formula  symmetry  theory  ΔE_mix vs. C2 GeSiO₄ and C2 GeSnO₄ [meV atom⁻¹]
Ge₂SnSiO₈  P1  PBEsol  -2.735